| formula | system | method | remark | E(-1/-2) − EV in terms of the 4H-SiC valence band edge [eV] | E(-2/-3) − EV in terms of the 4H-SiC valence band edge [eV] |
|---|---|---|---|---|---|
| missing Si atom near the SiO₂/4H-SiC(11̄00) interface | in 4H-SiC, d = 5.6 Å from interface 2, site CN = 4 (C) | TASK | one site in one model; the same calculation in HSE06 missed its lab check | 2.03 | 2.48 |